Simulation summary

compound	space group	system	method	remark	result
Ba2CuScO4 (101)	P4/mmm	-	r²SCAN	-	ionization energy 3.11 eV
BaDy2O4	Pnma	neutral O vacancy	r²SCAN	4f moments left out	total magnetic moment difference (cell with one vacancy minus perfect cell) 0.00 Bohr magnetons
NdCu9Sn4	I4/mcm	-	r²SCAN	-	formation energy from the elements -0.16 eV/atom
Be2Sn2As3P	C2	-	r2SCAN+rVV10	-	theoretical density 4.96 g/cm³; formation energy ΔE_cp relative to the most competing phases 2 meV atom⁻¹; cohesive energy (E_coh) 3.69 eV/atom
Hf3SnO8	P-1	element: O, face: (-1 2 1)	r²SCAN	-	surface oxygen vacancy formation energy 3.26 eV
Sm2ZnSb4	P-4m2	-	r2SCAN+rVV10	-	compression modulus 66 GPa
CoRu11O48	P1	-	r2SCAN+rVV10	-	rigidity modulus 11 GPa; tensile modulus 28 GPa
Pr2PdO4	Cmce	-	r²SCAN	4f moments left out	net magnetic moment μ 0.00 μ_B/atom
Fe2P5O16	P2/c	-	r2SCAN, for its lowest face	-	surface energy 0.49 J/m2; work function 8.38 eV
WIr2Zn	P4/mmm	-	r²SCAN	-	V/N 14.3 Å³ per atom
Bi3CuNb12O36	P1	-	r²SCAN	-	V/N 12.9 Å³ per atom
TaGe	P213	(110) surface	r²SCAN	on (110), next to Ta	dissociative adsorption barrier of gas-phase CH4 (r2SCAN) 0.572 eV; r2SCAN energy of CH4 fragments coadsorbed on neighboring sites -0.07 eV; DFT-r2SCAN transition-state energy for bond cleavage in CH4 0.57 eV
Zr2ZnAs	P21/m	(100) surface	RPBE	-	RPBE E_ad(CO) -1.355 eV
NiAs2O4 (100)	P42/mbc	-	r2SCAN+U	-	surface energy σ 0.47 J/m2
Cu2CdSnTeSe3	Cm	-	HSE	-	calculated E_g (direct) 0.56 eV; calculated band gap with SOC 0.46 eV
AgMg2AlS4	I-42m	-	r²SCAN	-	calculated band-gap energy 2.94 eV